scandium gallium aluminum nitride ScGaAl2N4 [Cm]
functional: r²SCAN+rVV10
electron effective mass: 0.30 m0

thortveitite (Sc2Si2O7) [C2/m], -3% biaxial strain in the (001) plane
functional: DFT-PBEsol
electron effective mass: 2.00 m0

SnGe2Si3N8 [C2]
functional: DFT-PBE
electron effective mass: 0.29 m0

AgLa3SiS7 [P6_3]
functional: DFT-PBE
remark: doubtful
electron effective mass: 1.09 m0

tetragonal InLiO2, -1.5% biaxial strain in the (001) plane
functional: r²SCAN+rVV10
electron effective mass: 0.30 m0

B6N5P [R3], -1.2% biaxial strain in the (0001) plane
functional: revPBE
electron effective mass: 0.41 m0

cubic perovskite YAlO3 [Pm-3m], at 7.5 GPa
functional: LDA (VWN)
electron effective mass: 0.44 m0

15R-ZnS, -2.4% uniaxial strain along [11-20]
functional: mBJ
electron effective mass: 0.27 m0
measured: unstrained ZnS (hexagonal (C6v)): electron mass 0.28 m_e (single crystal)

lead gallium oxide PbGa2O4 [Cc], -1.5% biaxial strain in the (001) plane
functional: GLLB-SC
electron effective mass: 0.95 m0

indium gallium aluminum phosphide In2GaAlP4 [I-4], -1% biaxial strain in the (100) plane
functional: DFT-PBEsol
electron effective mass: 0.17 m0

tin chloride SnCl4 [P2/c]
functional: DFT (LDA)
remark: doubtful
electron effective mass: 1.22 m0

Al3PAsSb [P3m1]
functional: DFT-PBEsol
electron effective mass: 0.33 m0

NbTaSb2O10 [Pm], -1.2% biaxial strain in the (001) plane
functional: DFT-PBEsol
electron effective mass: 0.49 m0

calcium thallium gallium nitride CaTlGaN2 [Cm]
functional: DFT-PBE
electron effective mass: 0.12 m0

HfZrN2O [Cm], +4.5% biaxial strain in the (010) plane
functional: DFT-PBEsol
electron effective mass: 2.20 m0

O3-CoNaO2, +3% uniaxial strain along [1-100]
functional: TASK
remark: doubtful: the result may have an error that comes from the set-up or the analysis
electron effective mass: 1.59 m0